Simulation summary

hexagonal KCuSe (P63/mmc) | r2SCAN+rVV10 | G 27 GPa | Young's modulus of elasticity 67 GPa
Heusler Ru2MnSi (Fm-3m) | r2SCAN | G 144 GPa | Young's modulus of elasticity 364 GPa
rhombohedral GdScN2 (R-3m) | PBE | G 118 GPa | Young's modulus of elasticity 288 GPa
rock-salt ZrC | r2SCAN | G 172 GPa | Young's modulus of elasticity 413 GPa [experimental value: shear modulus 165 GPa (NaCl type), Young's modulus 390 GPa (cubic, 300 to 700 K)]